Computed values

Task: estimate the r2SCAN result for spinel MnFe2O4.
Answer: ρ 5.06 g/cm^3, formation energy with respect to competing phases -1 meV atom⁻¹, cohesive energy E_c 5.21 eV/atom and DOS at E_F 0.03 per eV per atom
Measurements on it find a density of 5 g/cm³ (spinel, X-ray density).